Simulation summary

compound	symmetry	case	theory	barrier height for electron injection from GaN (HSE06) [eV]	HSE06 hole injection barrier from GaN [eV]	HSE06 limiting barrier height from GaN at the most stable surface [eV]
alpha-SrSiO3	C2/c	(10-1) surface	band alignment (HSE06, as a correction to r²SCAN)	1.61	1.61	1.61
Ca1 Ge1 O3 (10-1) surface	C2/c, no. 15	-	band alignment (HSE06, as a correction to r²SCAN)	-0.27	2.22	-0.27
two-layer pseudowollastonite (CaSiO3)	-	(10-1) surface	band alignment (HSE06, as a correction to r²SCAN)	1.19	2.15	1.19